Simulation summary

At the r2SCAN level, the magnesium zirconium titanium oxide Mg₄ZrTiO₈ in No. 2 shows a mean atomic volume of 12.2 Å³ per atom.